HSE06 hybrid DFT predicts that 2H-SiGe (+1.2% uniaxial strain along [11-20]) (remark: doubtful: the step to a band edge, which was taken from another method's bands, may not hold here) has a computed bandgap energy of 0.9 eV. Measurements on Si0.5Ge0.5 (alloy, amorphous) find an optical gap of 1.45 eV (film, hydrogenated a-Si,Ge:H, about 50 at.% Ge, glow discharge, Tauc plot).
MACE-MPA-0 (machine-learned potential) gives CaIn₂Si₂ [P4mm] (remark: without LO-TO splitting) a top zone-centre optical mode of 245 cm^-1.
DFT (PBEsol) gives Sr₃Hf₂PbO₉ [P3̄m1] a cell volume per atom of 14 Å3/atom.
DFT (PBE) gives TaAl [P4/mmm] a density of 10.27 g/cm³, an avg. NN distance r_NN of 2.833 Å, an a-axis lattice constant of 2.833 Å, a length of lattice vector c of 4.191 Å and a d_min(Al–any atom) of 2.833 Å.